Simulation summary

formula; space group; case; theory; remark; result
Ga5Al3GeO14; Cm, no. 8; -; r2SCAN meta-GGA; -; bulk modulus 187 GPa
YPtAl; Pnma, no. 62; -; r2SCAN meta-GGA; -; volume 20 Å³/atom
BaIrSb2; Cmcm; -; r2SCAN meta-GGA; -; bulk modulus 70 GPa
Na2Mg4GaAlTe8; P1; -; r2SCAN+rVV10; -; "density 3.88 g/cm³; energy above competing phases 39 meV/atom; cohesive energy 3.13 eV/atom"
BaSr7In4O12Cl4; Cm, no. 8; -; r2SCAN+rVV10; -; "density 5.25 g/cm³; energy above competing phases 22 meV/atom; cohesive energy 5.00 eV/atom"
RbW2O6; Pmma, no. 51; -; r2SCAN meta-GGA; -; formation energy -2.4 eV/atom
Rb15In7Ir8O30; C2/m, no. 12; -; r2SCAN meta-GGA; -; volume 15 Å³/atom
AgAl5S8; R-3m, no. 166; -; the study of doping limits (r2SCAN+rVV10, against HSE06's band edges); -; "n-type doping limit below the conduction-band bottom 0.72 eV; p-type doping limit above the valence-band top 0.47 eV; lower doping limit 0.47 eV"
Sr2BiO4; Pbam, no. 55; -; r2SCAN+rVV10; -; formation energy -2.3 eV/atom
Dy11Y5O24; P1, no. 1; -; r2SCAN meta-GGA; -; "density 7.29 g/cm³; energy above competing phases 2 meV/atom"
Ti2Os3Al; P-3m1, no. 164; H_i center; r2SCAN meta-GGA; -; "binding energy of one added H atom -0.09 eV; volume that one added H atom takes up 3.2 Å³; change of the cell's net moment with one H atom added 0.00 μB"
In2TeSe4; I4/m, no. 87; -; the study of doping limits (r2SCAN+rVV10, against HSE06's band edges); -; p-type doping limit above the valence-band top 0.54 eV
K2Ca4AuSnSb2; I4/mmm, no. 139; -; r2SCAN+rVV10; -; magnetic moment 0.0 μB/atom
GaRh3O6; R-3, no. 148; -; r2SCAN meta-GGA; -; magnetic moment 0.0 μB/atom
AlIrCl6; C2, no. 5; -; r2SCAN+rVV10; -; "density 4.08 g/cm³; energy above competing phases -8 meV/atom; cohesive energy 3.70 eV/atom"
Ba3(AsO4)2; R-3m, no. 166; -; HSE06 hybrid DFT; -; "calculated least direct gap 6.49 eV; calculated band gap with spin-orbit coupling 6.27 eV"
Sc5Re2O12; C2/m; -; r2SCAN meta-GGA; -; bulk modulus 172 GPa
MgRhCuCdSb2; Cc; (110) surface; r2SCAN+rVV10; -; surface energy 1.0 J/m2
Al2N; R3m, no. 160; -; r2SCAN meta-GGA; -; "energy above competing phases 93 meV/atom; states at Fermi level 0.12 per eV per atom"
Zr3O; Imma, no. 74; -; r2SCAN meta-GGA; -; "shear modulus 82 GPa; Young's modulus 205 GPa"
Mg4Zn3O7; P63; interstitial H; the study of a defect (r2SCAN, against HSE06's band edges); -; defect's formation energy in mid-gap, under the growth that favours it 0.70 eV
Sc3CH3F8; Cm, no. 8; -; r2SCAN meta-GGA; -; calculated band gap 3.5 eV
CrRu15AlGe15; R3, no. 146; -; r2SCAN meta-GGA; the magnetic order is undecided; magnetic moment 0.1 μB/atom
CsK2LiBaMg3F12; Cmcm, no. 63; -; r2SCAN+rVV10; -; volume 13 Å³/atom
Ba4Sc2Hf2O11; I4/mmm, no. 139; -; HSE06 hybrid DFT; -; calculated band gap 3.5 eV
Ti2MnFe2Si; Cmcm, no. 63; -; r2SCAN meta-GGA; -; formation energy -0.5 eV/atom
BiSc3S6; R3, no. 146; -; r2SCAN meta-GGA; -; volume 23 Å³/atom
HgCd2F6; Immm, no. 71; H_i center; a hydrogen-like model (on r2SCAN+rVV10's band mass); a hydrogen-like estimate; "interstitial hydrogen's donor level below the conduction-band bottom, by HSE06 0.08 eV; defect's deepest level by HSE06, from the nearer band edge 0.08 eV"
MgCuBi; F-43m, no. 216; -; HSE06+D3; -; magnetic moment 0.0 μB/atom
NiPd3Si4; P2_1/m, no. 11; V_Ni^{0} center, Ni-rich; r2SCAN meta-GGA; -; formation energy 1.9 eV
LiPtSc6I12; R-3; -; r2SCAN+rVV10; -; "density 5.10 g/cm³; energy above competing phases -1 meV/atom; cohesive energy 3.89 eV/atom"
Nb2O5; P2_12_12, no. 18; -; r2SCAN meta-GGA; -; bulk modulus 138 GPa